Calculated properties

Au3NbTe4 (P-43m), free carriers (electrons) by HSE06 with spin–orbit coupling → thermoelectric power at 900 K and a carrier density of 1e+18 cm⁻³ -808 μV K⁻¹, thermoelectric power at 900 K and a carrier density of 1e+19 cm⁻³ -621 μV K⁻¹, thermoelectric power at 900 K and a carrier density of 1e+20 cm⁻³ -423 μV K⁻¹, thermoelectric power at 900 K and a carrier density of 1e+21 cm⁻³ -223 μV K⁻¹